Within r²SCAN+rVV10, hexagonal YSi2 (10-10)/Cu3Sn (001) is found to have a work of separation of 1.87 J/m2, a smallest cross-interface atomic separation of 2.28 Å and a contact potential of -0.111 eV.
ScSe (100)/MgPd (111) was studied in r²SCAN+rVV10, where its work of separation equals 1.79 J/m2, its smallest cross-interface atomic separation equals 2.57 Å and its contact potential equals -1.34 eV.
BaPd (010)/K2S (110), lattice match 3 was studied in r²SCAN+rVV10 (remark: this method failed a lab check: work of separation), where its work of separation equals 0.385 J/m2.
Within r²SCAN+rVV10, Pt (110)/TlBiTe2 (0001) (remark: this method failed a lab check: work of separation) is found to have a work of separation of 1.91 J/m2.
Within r²SCAN+rVV10, Hf5Te4 (110)/Bi (0001) is found to have a work of separation of 0.501 J/m2, a smallest cross-interface atomic separation of 3.18 Å and a contact potential of -0.401 eV.
MgBe2N2 (10-11)/NiO (100) was studied in r²SCAN+rVV10, where its work of separation equals 2.14 J/m2, its smallest cross-interface atomic separation equals 1.69 Å and its interface dipole potential equals -0.188 eV.
rhombohedral BaTiO3 (11-20)/cubic HfO2 (110) was studied in r²SCAN+rVV10, where its work of separation equals 2.00 J/m2, its smallest cross-interface atomic separation equals 1.94 Å and its interface dipole potential equals -0.147 eV.
Within r²SCAN+rVV10, Gd2BiO2 (001)/Zr3O (10-11) is found to have a work of separation of 2.76 J/m2, a smallest cross-interface atomic separation of 2.92 Å and a contact potential of 1.78 eV.